Q: What does r²SCAN+U shifted to the HSE06 gap give for MnVO₄ [C2/m]?
A: The threshold energy for direct absorption of 1 per micrometer is 3.06 eV, the calculated absorption onset relative to the band gap is 0.22 eV, the threshold energy for direct absorption of 10 per micrometer is 3.76 eV, the linear absorption coefficient (direct transitions, 589 nm) is 0.00 per μm and the maximum theoretical PV efficiency for a 0.5-micrometer-thick absorber (direct absorption only) is 3.5 %.

Q: What does DFT-r2SCAN give for Cr4Mn5Al [P4/mmm]?
A: The Cr 3d projected DOS at the Fermi level (states/eV per Cr atom) is 0.80, the Mn 3d projected DOS at the Fermi level (states/eV per Mn atom) is 0.31 and the Al 3p projected DOS at the Fermi level (states/eV per Al atom) is 0.20.

Q: What does DFT-r2SCAN give for Pd4Sb [I4/m]?
A: The calculated band gap with SOC is 0.00 eV.

Q: What does DFT-r2SCAN give for BaBeNpN₃ [P1̄]?
A: The absolute difference between majority- and minority-spin VBM energies is 1.01 eV and the opposite-spin CBM relative to the overall CBM is 0.46 eV.

Task: estimate the DFT-r2SCAN result for MgPd₄Ga₃ [R3̄m].
Answer: plasma energy ħω_p 6.37 eV, Fermi velocity vF (rms) 8.82 ×10⁵ m/s, resistivity–mean free path product (ρλ) 11.4 ×10⁻¹⁶ Ω m², smallest principal plasma frequency 4.71 eV, largest principal value of ωp 7.05 eV and resistivity × MFP along the best axis 9.56 ×10⁻¹⁶ Ω m²

Q: What does r²SCAN+rVV10 give for Ba₂AlBiAs [P2₁/m]?
A: The optical reflectivity R at 450 nm is 36 %, the optical reflectivity R at 550 nm is 30 %, the optical reflectivity R at 633 nm is 29 % and the optical reflectivity R at 650 nm is 30 %.

Q: What does r²SCAN+U+rVV10 give for CsBiVCl₆ [P312]?
A: The μ_0M_s is 0.12 T.

Task: estimate the DFT-r2SCAN result for Pd3Pt2In2 [C2/m].
Answer: real part of the dielectric function at 633 nm -7.5 and imaginary permittivity ε″ at 633 nm 16

Task: estimate the DFT-r2SCAN result for Y₅In₆ [Immm].
Answer: optical reflectivity R at 450 nm 58 %, optical reflectivity R at 550 nm 55 %, optical reflectivity R at 633 nm 54 % and optical reflectivity R at 650 nm 54 %

Q: What does DFT-r2SCAN give for Rb₃LaAc₂O₆ [C2/m]?
A: The electron density-of-states effective mass is 0.69 m_0, the Nc at 300 K is 1.4e+19 cm⁻³, the energy separation to the next conduction band is 0.75 eV, the hole eff. mass is 1.6 m_0, the hole DOS effective mass is 4.4 m_0 and the NV (300 K) is 2.3e+20 cm⁻³.

Task: estimate the DFT-HSE06 result for Ba₅IrBr₅ [C2/m].
Answer: calculated minimum direct energy gap 0.61 eV

Task: estimate the r²SCAN+rVV10 result for C₁₈H₁₈ClNOS [P1̄].
Answer: effective mass of electrons at an angle of 4° to the crystallographic a axis 4.8 m_0 and electron effective mass m* along a direction tilted 9° from the reciprocal axis b* 16 m_0